First-principles data

At the r²SCAN+rVV10 level, a free-standing (001) film of 6 cation layers cut from antipolar orthorhombic (Pbca) ZrO2 (indexed on a 10.1 × 5.3 × 5.1 Å cell, with 2 H2O taken up on each face per 53 Å² cell) (remark: not checked against measurements) shows a change from the bulk in the spacing between cation layers 1 and 2 (counted from the surface, mean of both faces) of -2.4 %, a change from the bulk in the spacing between cation layers 2 and 3 (counted from the surface, mean of both faces) of -0.1 % and a change from the bulk in the spacing between cation layers 3 and 4 (counted from the surface, mean of both faces) of -0.3 %.
According to r²SCAN+rVV10, a free-standing (112) film of 3 cation layers cut from tetragonal (P42/nmc) Hf0.5Zr0.5O2 (indexed on a 3.6 × 3.6 × 5.2 Å cell, Hf and Zr in alternate planes, bare, held to its symmetry) (remark: this method missed its lab check; keeps its phase only while its symmetry is held) has a change from the bulk in the spacing between cation layers 1 and 2 (counted from the surface, mean of both faces) of -6.2 %.
At the r²SCAN+rVV10 level, a free-standing (010) film of 6 cation layers cut from polar orthorhombic (Pca21) HfO2 (polar axis c, 2×1 cell, bare) (remark: this method missed its lab check) shows a change from the bulk in the spacing between cation layers 1 and 2 (counted from the face with the higher vacuum level) of 4.3 %, a change from the bulk in the spacing between cation layers 2 and 3 (counted from the face with the higher vacuum level) of -0.7 %, a change from the bulk in the spacing between cation layers 3 and 4 (counted from the face with the higher vacuum level) of 0.3 %, a change from the bulk in the spacing between cation layers 4 and 5 (counted from the face with the higher vacuum level) of -0.7 % and a change from the bulk in the spacing between cation layers 5 and 6 (counted from the face with the higher vacuum level) of 4.4 %.